DFT results

When the reaction [I]* + HfCl4 → Cl* + [I]HfCl3 at a full inhibitor layer of iodoethane (bound by EtI → C2H4* + I* + ½ H2; 2.5 per nm²) on Ru(0001) (clean surface) (1.57 nm² cell, gas at 10 Pa) is calculated with transition-state theory on rev-vdW-DF2//r2SCAN+rVV10 (remark: not checked against measurements; no saddle was found; the products lie above the transition state; with estimated vibrations), the log10 of the site-normalised net rate (s⁻¹) at 150 °C, parallel reactions not considered is -11.1, the log10 of the site-normalised net rate (s⁻¹) at 250 °C, parallel reactions not considered is -8.1 and the log10 of the site-normalised net rate (s⁻¹) at 350 °C, parallel reactions not considered is -6.0.

We ran transition-state theory on r2SCAN+rVV10 on the reaction Ru(tmm)(CO)3 → Ru(tmm)(CO)2* + CO* (Ru(tmm)(CO)3 = tricarbonyl(trimethylenemethane)ruthenium) at a full inhibitor layer of ethanol (bound by EtOH → C2H5O* + ½ H2; 5.4 per nm²) on Co(0001) (clean surface) (1.47 nm² cell, gas at 10 Pa) (remark: not checked against measurements; a spectator ligand has slipped on or left its metal; from a constrained structure, not a true saddle; the inhibitors move aside, over an unknown barrier; the product can fall back, so it assumes a further step that takes 1 s; the top may be a constrained point on the way into the layer; with estimated vibrations) and found that its log10 of the site-normalised net rate (s⁻¹) at 150 °C, parallel reactions not considered is -14.3, its log10 of the site-normalised net rate (s⁻¹) at 250 °C, parallel reactions not considered is -12.7 and its log10 of the site-normalised net rate (s⁻¹) at 350 °C, parallel reactions not considered is -13.1.

When the reaction [C4H10O3P]H* + Hf(NEtMe)4 → [C4H10O3P]Hf(NEtMe)3* + HNEtMe (Hf(NEtMe)4 = tetrakis(ethylmethylamido)hafnium) at a full inhibitor layer of butylphosphonic acid (bound by BuPO3H2 → PC4H10O3* + ½ H2; 5.4 per nm²), less one molecule per cell, on W(110) (clean surface) (1.48 nm² cell, gas at 10 Pa) is calculated with transition-state theory on r2SCAN+rVV10 (remark: not checked against measurements; a chelated product may be lower; a higher saddle may lie on the way; a product has no bond to the surface, and might desorb; an unconfirmed saddle; the reference layer relaxed to a lower form; the separated products may be too high; with estimated vibrations), the log10 of the site-normalised net rate (s⁻¹) at 150 °C, parallel reactions not considered is -9.8, the log10 of the site-normalised net rate (s⁻¹) at 250 °C, parallel reactions not considered is -9.3 and the log10 of the site-normalised net rate (s⁻¹) at 350 °C, parallel reactions not considered is -9.0.

We ran transition-state theory on optB88-vdW//r2SCAN+rVV10 on the reaction [C5H7O2]* + Ru(dmpd)2 → dmpd* + [C5H7O2]Ru(dmpd) (Ru(dmpd)2 = bis(2,4-dimethylpentadienyl)ruthenium) at a full inhibitor layer of acetylacetone (enol) (bound by Hacac + NH2* → C5H7O2* + NH3; 3.4 per nm²), less one molecule per cell, on NH2/NH-terminated amorphous Si3N4 (4.3 NH2/nm², 4.3 NH/nm²) (1.16 nm² cell, gas at 10 Pa) (remark: not checked against measurements; from a constrained structure, not a true saddle; its edge-sharing tetrahedra may be unusually reactive; one patch of a glass that a learned potential made; the final products' energy is unknown; the slab has a lower form; with estimated vibrations) and found that its log10 of the site-normalised net rate (s⁻¹) at 150 °C, parallel reactions not considered is -74.2, its log10 of the site-normalised net rate (s⁻¹) at 250 °C, parallel reactions not considered is -60.5 and its log10 of the site-normalised net rate (s⁻¹) at 350 °C, parallel reactions not considered is -51.1.